Simulation summary

[ωB97M-V/SMD//B3LYP-D4] first intermediate in the aqueous cleavage of the Ge-N bond of Ge(OH)3-NHGeH3 (a cluster model of germanium oxynitride) by H2O2 (keeping its O-O bond), 3 further explicit waters, etchant at 1 mol/L, associative path; at this point: adduct: Wiberg bond index of the Ge–N bond to the leaving group = 0.47, IAO net charge q(Ge) of the central atom = 1.69 e, IAO atomic charge on the departing N atom = -0.86 e